First-principles data

With PBEsol, we obtain for Nb3W2Mo [P2/m, monoclinic] (+2.25% uniaxial strain along [001]) (remark: without LO-TO splitting) a highest zone-center phonon of 246 cm⁻¹.
With LDA (VWN), we obtain for YbMg2Sb2 [P-3m1, trigonal] a computed band gap of 0.00 eV.
Calculations on NbMoSi4C6 [Pmm2, orthorhombic] with HSE06 yield a density of states within about 0.4 eV of the Fermi level of 0.200 states/eV per atom.
With r²SCAN, we obtain for GaAlN2 [R-3m, rhombohedral] (+1.6% uniaxial strain along [11-20]) (remark: without LO-TO splitting) a highest zone-center phonon of 709 cm⁻¹.
Calculations on MgBi4O8 [P-1, triclinic] with PBEsol yield a bulk modulus of 87 GPa.
With HSE06, we obtain for Sr2IrCd [Cm, monoclinic] a computed band gap of 0.00 eV.
Calculations on cubic Li3Sb (+2.4% shear strain between [110] and [001]) with PBEsol (remark: without LO-TO splitting) yield a highest zone-center phonon of 359 cm⁻¹.
Calculations on Cs3AuI2 [I4/mmm, tetragonal] with r2SCAN+D3(BJ) yield a volume of 54.2 Å³ per atom.